Simulation summary

an isolated pair of neutral Sc and Ir atoms, lowest electronic state found, relative to the separate atoms; scalar-relativistic ωB97M-V (remark: not checked against measurements); interaction energy at a separation of 0.3 Å 9129.4 eV; interaction energy at a separation of 0.35 Å 6113.1 eV; interaction energy at a separation of 0.4 Å 4194.0 eV; interaction energy at a separation of 0.45 Å 2944.5 eV; interaction energy at a separation of 0.5 Å 2121.5 eV; interaction energy at a separation of 0.6 Å 1172.3 eV
an isolated pair of neutral Ca and Fe atoms, lowest electronic state found, relative to the separate atoms; scalar-relativistic PBE0 (remark: not checked against measurements); interaction energy at a separation of 0.5 Å 990.5 eV; interaction energy at a separation of 0.6 Å 530.0 eV; interaction energy at a separation of 0.7 Å 285.9 eV; interaction energy at a separation of 0.8 Å 162.6 eV; interaction energy at a separation of 0.9 Å 96.90 eV; interaction energy at a separation of 1 Å 59.60 eV
free pair of neutral carbon and chromium atoms, lowest electronic state found, relative to the separated-atom limit; scalar-relativistic Hartree-Fock (remark: not checked against measurements); interaction energy at a separation of 1.4 Å 3.090 eV
free pair of neutral krypton and bismuth atoms, lowest electronic state found, relative to the separated-atom limit; scalar-relativistic LDA (remark: not checked against measurements); interaction energy at a separation of 0.8 Å 694.7 eV; interaction energy at a separation of 0.9 Å 432.2 eV; interaction energy at a separation of 1 Å 276.2 eV
free pair of neutral helium and lutetium atoms, lowest electronic state found, relative to the separated-atom limit; scalar-relativistic CCSD(T) (remark: not checked against measurements); interaction energy at a separation of 1.4 Å 4.623 eV; interaction energy at a separation of 1.5 Å 3.100 eV; interaction energy at a separation of 1.6 Å 2.107 eV; interaction energy at a separation of 3.25 Å 0.085 eV
free pair of neutral magnesium and molybdenum atoms, lowest electronic state found, relative to the separated-atom limit; scalar-relativistic ωB97M-V (remark: not checked against measurements); interaction energy at a separation of 1.8 Å 5.189 eV; interaction energy at a separation of 2 Å 2.758 eV; interaction energy at a separation of 2.2 Å 1.153 eV; interaction energy at a separation of 2.4 Å 0.313 eV; interaction energy at a separation of 2.6 Å -0.088 eV; interaction energy at a separation of 2.8 Å -0.247 eV
free pair of neutral cadmium and platinum atoms, lowest electronic state found, relative to the separated-atom limit; scalar-relativistic PBE0 (remark: not checked against measurements; lacks spin-orbit coupling, which matters here); interaction energy at a separation of 1.8 Å 7.334 eV; interaction energy at a separation of 2 Å 1.660 eV; interaction energy at a separation of 2.2 Å -0.486 eV; interaction energy at a separation of 2.4 Å -1.083 eV
free pair of neutral magnesium and phosphorus atoms, lowest electronic state found, relative to the separated-atom limit; scalar-relativistic CCSD(T) (remark: not checked against measurements); interaction energy at a separation of 0.4 Å 874.6 eV; interaction energy at a separation of 0.45 Å 674.5 eV; interaction energy at a separation of 0.5 Å 522.5 eV; interaction energy at a separation of 0.6 Å 295.3 eV; interaction energy at a separation of 0.7 Å 173.5 eV; interaction energy at a separation of 0.8 Å 107.7 eV
an isolated pair of neutral Ru and Cd atoms, lowest electronic state found, relative to the separate atoms; scalar-relativistic Hartree-Fock (remark: not checked against measurements); interaction energy at a separation of 0.35 Å 8372.5 eV; interaction energy at a separation of 0.4 Å 5738.5 eV; interaction energy at a separation of 0.45 Å 4106.0 eV; interaction energy at a separation of 0.5 Å 3039.5 eV; interaction energy at a separation of 0.6 Å 1742.9 eV; interaction energy at a separation of 0.7 Å 1006.8 eV
an isolated pair of neutral Mn and In atoms, lowest electronic state found, relative to the separate atoms; scalar-relativistic ωB97M-V (remark: not checked against measurements); interaction energy at a separation of 0.3 Å 7874.0 eV; interaction energy at a separation of 0.35 Å 5300.8 eV; interaction energy at a separation of 0.4 Å 3700.9 eV; interaction energy at a separation of 0.45 Å 2673.0 eV; interaction energy at a separation of 0.5 Å 1971.1 eV; interaction energy at a separation of 0.6 Å 1057.9 eV
an isolated pair of neutral Rh and Pd atoms, lowest electronic state found, relative to the separate atoms; scalar-relativistic CCSD(T) (remark: not checked against measurements); interaction energy at a separation of 1.1 Å 125.5 eV; interaction energy at a separation of 1.2 Å 79.67 eV; interaction energy at a separation of 1.3 Å 49.81 eV; interaction energy at a separation of 1.4 Å 30.67 eV; interaction energy at a separation of 1.6 Å 10.86 eV
free pair of neutral aluminum and xenon atoms, lowest electronic state found, relative to the separated-atom limit; scalar-relativistic Hartree-Fock (remark: not checked against measurements); interaction energy at a separation of 3.25 Å 0.244 eV; interaction energy at a separation of 3.5 Å 0.131 eV